Calculated properties

We ran HSE on Zn on Si's site near the interface of amorphous SiO2 on amorphous InGaZnO4 (2.3 Å into the amorphous SiO2 from interface 1, at a site bonded to 4 O) (remark: one site in one model; this method missed its lab check) and found that its isotropic O-17 hyperfine coupling of the atom with the most spin (charge state +1) is -44.0 MHz.

When interstitial O near the interface of amorphous Al2O3 on amorphous SiO2 (2.0 Å into the amorphous Al2O3 from interface 1, bonded to 1 Al + 1 O at charge +1, bonded to 3 Al at charge -2) is calculated with HSE (remark: one site in one model; its depth differs with its charge; this method missed its lab check), the isotropic O-17 hyperfine coupling of the atom with the most spin (charge state -1) is -54.0 MHz.